Computed values

| formula | case | theory | remark | solution energy (from the free gas, negative if bound) [eV] |
|---|---|---|---|---|
| normal-density amorphous SiO2 generated by bond switching | one H2O molecule, at one cell's lowest site, centred 2.32 Å from the nearest atom of the undisturbed glass, closest contact H to O 1.85 Å | r2SCAN on r2SCAN+rVV10 geometries | not checked against measurements; the glass is a bond-switching model | -0.41 |